{"formula": "amorphous InGaZnO_x (In/Ga/Zn molar ratio 2/3/1)", "case": "O atom (bonded to 2 In and 1 Ga; 3.29 Å from the defect) at interstitial H (charge -1; as H on metal; nearest metals In at 1.8 Å, In at 2.1 Å, Ga at 2.9 Å, In at 3.0 Å and Ga at 3.4 Å)", "xc": "r2SCAN", "remark": "such values missed their lab check; a learned potential made the glass; usually not the lowest form at this charge", "electric quadrupole coupling constant C_Q of the O-17 nucleus [MHz]": 4.45, "asymmetry parameter of the nuclear quadrupole interaction": 0.38}
{"formula": "Co (0001), bare", "case": "(ethylcyclopentadienyl)(pyrrolyl)ruthenium adsorbed, supercell area 0.84 nm², p_gas = 10 Pa", "xc": "transition-state theory on optB88-vdW//r²SCAN+rVV10", "remark": "not checked against measurements; crowded by its periodic images; the adsorbed molecule has a nearly broken bond", "log10 θeq of the intact molecule at 250 °C, neglecting reactions": 0.0}
{"formula": "gaseous Ni(CO)2", "case": "name: dicarbonylnickel", "xc": "B2GP-PLYP-D3(BJ)//ωB97X-D3(BJ)", "remark": "not checked against measurements; the double hybrid and the other functionals disagree; spin-contaminated", "vertical electron affinity EA_v [eV]": -1.47, "electron affinity (adiabatic) [eV]": -1.30, "vertical electron detachment energy of the anion [eV]": -1.10}
{"formula": "wurtzite Al₀.₇₅Sc₀.₂₅N alloyed with B at 8.33% of the cation sites", "case": "(0001) film, in-plane biaxial strain +2%, a single quasi-random Al₃₂Sc₁₂B₄N₄₈ configuration", "xc": "r²SCAN+rVV10", "remark": "not checked against measurements", "longitudinal bulk acoustic wave velocity along the c axis, open circuit [km s⁻¹]": 9.04}
{"formula": "wurtzite beryllium monoxide", "sg": "P6₃mc, no. 186", "case": "B-for-Be substitution, charge state -1, B relaxed off-center", "xc": "r²SCAN + T-matrix", "remark": "not checked against measurements; the defect's scattering is probably a little low; a weak resonance can come from the cell's size", "resonance frequency for phonon scattering [THz]": 4.8}
{"formula": "amorphous In-Ga oxide (In:Ga = 3:1)", "case": "O atom (bonded to 1 In and 2 Ga at 1.86 to 2.25 Å), defect-free, quenched sample 2", "xc": "HSE06 on r²SCAN geometries", "remark": "such values missed their lab check; a learned potential made the glass", "electric quadrupole coupling constant C_Q of the O-17 nucleus [MHz]": 4.35}
{"formula": "regular Hf-O bond near the interface of HfO2/nitrided SiO2 on Si(001)", "case": "1.1 Å into the amorphous SiO2 from interface 2, the first interface of SiO2 with HfO2, total charge 0, reaction: Hf-O + H2O → Hf-OH + H-O", "xc": "r2SCAN", "remark": "one path at one site in one model; the end is hardly a minimum; not checked against measurements", "reaction energy ΔEr (EFS − EIS) [eV]": 2.12}
{"formula": "As-site-doped InAs (F-43m) with 6.6×10²⁰ Se atoms per cm³ (3.7% of that sublattice)", "case": "ordered neutral dopants, r2SCAN+rVV10 lattice parameters of the pristine host, spin-orbit coupling neglected", "xc": "HSE06 on r²SCAN geometries", "remark": "this method missed its lab check", "calculated energy gap change of the dopant-free host with an equal number of excess electrons in a homogeneous neutralizing background [eV]": -0.038}
{"formula": "monoclinic (P21/c) HfO2 with La on 12.5% of the cation sites and compensating vacancies on 3.12% of the O sites", "case": "stress-free, one quasi-random Hf28La4O62 cell", "xc": "PBEsol", "remark": "not checked against measurements", "calculated energy band gap (counting any defect levels) [eV]": 3.70}
{"formula": "dissociative attachment of a free electron to an isolated SCl molecule to form S⁻ and Cl", "xc": "PBE0-D3(BJ)//ωB97X-D3(BJ)", "remark": "not checked against measurements", "reaction threshold energy from thermochemistry at 0 K [eV]": 0.97}
{"formula": "non-crystalline In-Zn oxide of metal composition In:Zn = 2:1", "case": "O atom (bonded to 1 In and 3 Zn; 3.36 Å from the defect) at interstitial H (charge -1; as H on metal; nearest metals Zn at 1.6 Å, Zn at 1.7 Å, In at 3.0 Å, Zn at 3.3 Å and In at 3.4 Å)", "xc": "HSE06 on r²SCAN geometries", "remark": "such values missed their lab check; a learned potential made the glass; usually not the lowest form at this charge", "electric quadrupole coupling constant C_Q of the O-17 nucleus [MHz]": 1.24}
{"formula": "a-InGaZnO₄ obtained at a quenching rate of 3 K ps⁻¹", "case": "O atom (bonded to 1 In, 1 Ga and 1 Zn; 3.24 Å from the defect) at interstitial H (charge +1; as a hydroxyl; nearest metals In at 2.3 Å, Zn at 2.4 Å, Zn at 2.4 Å, Ga at 2.7 Å and In at 2.8 Å)", "xc": "r2SCAN", "remark": "not checked against measurements; a learned potential made the glass; includes a lasting rearrangement of the glass; without the cell's charged background, about 0.2 eV higher per unit of positive charge; with the core hole its sign may differ", "initial-state O 1s core-level shift (CLS) from the mean O binding energy in the defect-free film [eV]": 0.12, "initial-state O 1s core-level shift (CLS) from the same atom's binding energy in the pristine structure [eV]": -0.06}
{"formula": "the gas-phase dissociative electron attachment e⁻ + SiH2F(NsBu2) → SiH2F⁻ + NsBu2", "xc": "B2GP-PLYP-D3(BJ)//ωB97X-D3(BJ)", "remark": "not checked against measurements", "reaction threshold energy from thermochemistry at 0 K [eV]": 2.81}
{"formula": "hydroxylated α-Al₂O₃(0001) (15.3 bridging OH/nm²)", "case": "band of the O-H stretch of OH bonded to two Al (the higher in wavenumber of 2 such; 3 modes per cell) at the reacting site before the step O-H* + SiMe3(NMe2) → O-SiMe3* + HNMe2, 1.4 nm² supercell", "xc": "PBEsol", "average length of the bonds undergoing the stretching vibration [angstrom]": 0.968}
{"formula": "O-site F in amorphous Ga-Zn mixed oxide ([Ga]:[Zn] = 1:5)", "case": "per-site values, averaged", "xc": "HISS", "remark": "a learned potential made the glass; not checked against measurements", "ΔE_rxn of O vacancy filling (½F₂ reference, charge 0 → +1, EF = EC, negative when favored) [eV]": -4.02, "ΔE_rxn of O vacancy filling (½F₂ reference, charge +2 → +1, EF = EC, negative when favored) [eV]": -5.49}
{"formula": "bare (110)-oriented tungsten surface", "case": "B atom (bonded to 3 Cl, and to 3 W of the surface) of intact adsorbed BCl3, adsorbate coverage of 0.88 per nm²", "xc": "r²SCAN on r²SCAN+rVV10 geometries", "remark": "at best metastable, as a reacted form is lower", "ground-state Bader charge of B [e]": 1.09, "Q_Bader of B (final state, incl. core-hole charge) [e]": -0.02, "number of electrons gained by the adsorbate on core-hole formation from Bader analysis, which overestimates the charge transfer": 0.88}
{"formula": "unsupported 5-cation-layer ZrO₂ (111) slab cleaved from the centrosymmetric orthorhombic Pbcn phase", "case": "orientation given for a 5.0 × 5.6 × 5.2 Å bulk cell, each surface with 2 NH in place of 2 O per 48 Å²", "xc": "r²SCAN+rVV10", "remark": "not checked against measurements; the Pbcn crystal isn't quite a minimum; it may have no barrier to the lower form; sensitive to the arrangement of H; only metastable; the k-mesh can miss a band edge", "electron affinity from the bulk CBM, averaged over both surfaces [eV]": 2.12}
{"formula": "single Zn atom adsorbed on Si(111) with a monolayer of H (one atop each top-layer Si atom)", "xc": "HSE06+D3(BJ)//r²SCAN+rVV10", "remark": "the same calculation in r2SCAN+rVV10 missed its lab check on metal adatoms", "adatom adsorption energy E_ads (gas-phase atom as zero, negative if bound) [eV]": -0.253}
{"formula": "interstitial O at the coincidence interface of Al3Sc(111) with Ru(0001)", "case": "most stable interstitial site, one solute atom per 0.87 nm², matched at 3:13 surface cells, rotated by 16.1°, Ru strained by 2.7% and 2.7%", "xc": "r2SCAN", "remark": "not checked against measurements; an idealized interface, with no sites tried inside the Ru", "energy of the segregated solute minus that of the solute at an interstitial site in bulk Al₃Sc [eV]": -0.55}
{"formula": "P21/c-phase Hf₀.₅Zr₀.₅O₂ with 3.12% of the cation sites taken by Gd and 1.56% of the anion sites taken by F", "case": "zero external stress, random alloy modelled by one Zr₁₆Hf₁₅GdO₆₃F SQS", "xc": "r²SCAN+rVV10", "remark": "not checked against measurements", "one third of the trace of the optical dielectric tensor": 4.70}
{"formula": "gas-phase ion-pair formation e⁻ + HfCp(NH2) → Hf(NH2)⁺ + Cp⁻ + e⁻", "xc": "PBE0-D3(BJ)//ωB97X-D3(BJ)", "remark": "not checked against measurements", "reaction threshold energy from thermochemistry at 0 K [eV]": 8.83}
{"formula": "C on O's site near the interface of amorphous SiO2 on amorphous InGaZnO4 (model 2)", "case": "2.0 Å into the amorphous InGaZnO4 from interface 1", "xc": "r2SCAN", "remark": "one site in one model; shallow levels aren't counted; includes a wider rearrangement of the stack", "stable charge state q for any EF in the a-InGaZnO₄ gap [e]": 4}
{"formula": "the third transition state in the aqueous cleavage of the Ge-H bond of GeH(GeH3)(OH)-H (a cluster model of germanium) by F⁻", "case": "3 further explicit waters, etchant at 1 mol/L, associative path; at this point: H transfer", "xc": "B3LYP-D4/C-PCM", "interatomic distance r(Ge-H) for the bond to the departing group [angstrom]": 3.388, "abs(ν_imag) [1/cm]": 1028}
{"formula": "reaction Ti(C2H5)CpCl2* + H* → TiCpCl2* + C2H6* on Al-terminated Al3Ti(110)", "xc": "optB88-vdW//rev-vdW-DF2", "remark": "this method puts whole depositions too far uphill; a bond is so stretched that an adsorbate may be little more than its pieces", "reaction energy for separately adsorbed reactants and products [eV]": -1.18}